First-principles data

monoclinic CaRuO4F in C2/m
functional: AM05
magnetic moment: 0.1 μB/atom

tetragonal Fe7Ga in I4/mmm, -1.5% isotropic strain within the (110) plane
functional: PBEsol+SOC
magnetic moment: 2.0 μB/atom

monoclinic ZrVS4 in P2/m
functional: rVV10
magnetic moment: 0.2 μB/atom

NiFe5 in P2/m
functional: DFT-LDA
magnetic moment: 2.3 μB/atom